Computed values

BaSn(BO3)2 (R-3) | r2SCAN, of the electrons alone, at long wavelengths | optical index n 1.745 | n_max − n_min 0.102
Ca2PdTiO6 (P21/m) | r2SCAN, of the electrons alone, at long wavelengths | optical index n 2.851 | n_max − n_min 0.217
monoclinic K₂BeB₂O₅ (C2) | r2SCAN, of the electrons alone, at long wavelengths | optical index n 1.525 | n_max − n_min 0.098
tetragonal Tl₂CdSnSe₄ (I-42m) | r2SCAN, of the electrons alone | optical index n 2.848 | n_max − n_min 0.122